First-principles data

Within r2SCAN+SOC, the (100) face of GaAuMg2Sr in I4mm (t_film = 6.6 Å) is found to have a density of electronic states g(E) within roughly 0.2 eV on either side of the Fermi level of 0.571 states/eV per atom. Within DFT (LDA), neutral Nb on the W site (site 3 of 3) in W3NbS3Se5 in P3m1 (supercell of 36 atoms) is found to have a density of electronic states g(E) within roughly 0.4 eV on either side of the Fermi level of 0.357 states/eV per atom. Rh2IrVY2 in C2/m was studied in DFT-HSE06, where its density of electronic states g(E) within roughly 0.4 eV on either side of the Fermi level equals 0.355 states/eV per atom. OsTiSr2O6 in Fm-3m was studied in r2SCAN+D3(BJ), where its density of electronic states g(E) within roughly 0.4 eV on either side of the Fermi level equals 0.469 states/eV per atom. The (100) face of Li2KSbSe4 in I-42m (t_film = 3.5 Å) was studied in GW (G0W0@r2SCAN), where its calculated minimum direct band gap equals 5.150 eV. The (10-10) face of Ni2IrSb6 in P-31m (t_film = 11.5 Å) was studied in r2SCAN+rVV10, where its work function φ equals 4.68 eV. ZnCdSi2As4 in I-4 was studied in sX-LDA, where its calculated band-gap energy equals 1.61 eV. Within DFT-PBEsol, the (110) face of Ni5Pt2Mn3 in Pmmm (t_film = 4.2 Å) is found to have a calculated band-gap energy of 0.00 eV. Within DFT-HSE06, NbSi2C3 in Cm is found to have a density of electronic states g(E) within roughly 0.4 eV on either side of the Fermi level of 0.291 states/eV per atom. GaNaK2H6 in Fm-3m was studied in evGW0@PBEsol, where its calculated band-gap energy equals 3.12 eV. Within DFT-HSE06, a (110)-oriented slab of ZnPd2Fe (thickness of about 8 Å, with substitution of the outermost Zn by Ga) (remark: doubtful) is found to have a density of electronic states g(E) within roughly 0.2 eV on either side of the Fermi level of 0.288 states/eV per atom and a spin polarization near EF of -6.37 %. Within PBEsol+D3(BJ), an In-on-Hg substitution (site 2 of 2) in Hg2Cd3MgTe6 in C2 (1-in-6 replacement) (remark: doubtful: it includes the strain energy of another functional's geometry) is found to have a substitution energy E_sub of 0.39 eV. Within rVV10, a N-on-S substitution in Zr2PS2 in R-3m (1-in-14 replacement) is found to have a density of electronic states g(E) within roughly 0.4 eV on either side of the Fermi level of 0.289 states/eV per atom. The (100) face of Au2Pd5Sb in I4/mmm (t_film = 4.1 Å) was studied in DFT-r2SCAN, where its mean distance to the closest neighbouring atom equals 2.696 Å, its slab thickness d between the centres of the outermost atoms equals 2.472 Å and its closest atom–atom distance equals 2.600 Å. Within DFT-r2SCAN, Si2GeO6 in Cm is found to have a mean atomic volume of 8.7 A^3/atom. Within PET-OMat-S (machine-learned potential), a P-on-As substitution (site 1 of 2) in In4NAs3 in Amm2 (1-in-12 replacement) is found to have a substitution energy E_sub of -0.02 eV. Ag3PdHf2 in P4mm was studied in DFT-r2SCAN, where its lattice parameter a equals 3.492 Å, its unit-cell parameter c equals 8.804 Å, its mass density equals 12.18 g/cm³, its mean distance to the closest neighbouring atom equals 2.828 Å and its average distance from Ag to its 10 nearest neighbors equals 2.894 Å. A Cr-on-vanadium substitution in V2Nb2C3 in C2/m (Cr doping level: 16.7%) was studied in r2SCAN+rVV10, where its density of electronic states g(E) within roughly 0.4 eV on either side of the Fermi level equals 0.481 states/eV per atom. Within DFT-PBEsol, SrOsO3 in C2/m is found to have a θD from elastic constants of 322.1 K. An O-on-F substitution in TlNaFr2F6 in Fm-3m (O doping level: 4.17%) was studied in DFT-HSE06 (remark: doubtful), where its calculated largest energy gap near the Fermi level equals 3.622 eV. Sb substituting for Nb (site 1 of 2) in Nb3CN2 in R32 (1 in 24) was studied in r2SCAN+SOC, where its density of electronic states g(E) within roughly 0.4 eV on either side of the Fermi level equals 0.355 states/eV per atom. A sheet of HfTiSSe3 in C2/m (1 layer) was studied in HSE06+D3, where its calculated minimum direct band gap equals 0.727 eV. Within DFT-PBEsol, CdMg3S3Se in Pmmm is found to have a bulk modulus K of 76 GPa. Ge substituting for As (next to 4 In) in In3Ga2As2Sb3 in R3m (1 in 8) was studied in DFT-HSE06, where its calculated HOMO-LUMO gap equals 0.000 eV.